[r2SCAN with HSE06 band edges] ordered ZnSe0.25S0.75 in P-43m, no. 215, B dopant on a S site (B_{S}), chemically ordered alloy (remark: the host's gap may be too narrow): transition level above valence band (0/-1) = 1.34 eV, transition level below conduction band (0/-1) = 1.70 eV, transition level above valence band (-1/-2) = 2.43 eV, transition level below conduction band (-1/-2) = 0.61 eV
[DD-PBE0 on HSE06 geometries] 4H-silicon carbide, P–F defect pair (P_{Si}–F_{i}), 4H polytype, charge +1, spin 1/2, on the quasi-cubic site of Si, about C1 symmetry, nucleus: C with 4 Si at 1.87 to 1.89 Å, 2.68 Å from the atom with the most spin (remark: this charge is never the stable one): isotropic ¹³C hyperfine coupling a = 36.6 MHz, axial ¹³C hyperfine coupling b (A∥ = a + 2b) = 6.21 MHz, net spin on the atom (in its Voronoi cell) = 0.061 electrons